1. atomic O on Rh(111) pre-covered by 1,1,1,5,5,5-hexafluoropentane-2,4-dionate at 1.3 per nm², 1.57 nm² cell, hfac: hexafluoroacetylacetonate: rev-vdW-DF2 (remark: this method missed its lab check on clean surfaces; the clean surface's cell may differ in width) shift in adsorption energy vs. the clean surface (positive if weaker) 0.05 eV
2. SiH2I2 on Si-terminated tetragonal WSi2(112) with 12.9 preadsorbed O atoms per nm², 1.24 nm² cell: optB88-vdW//rev-vdW-DF2 (remark: the same calculation in rev-vdW-DF2 missed its lab check on clean surfaces; the surface itself rearranges; it may split as it lands; may include a further rebuilding of the surface; it binds differently on the clean surface) shift in adsorption energy vs. the clean surface (positive if weaker) -0.27 eV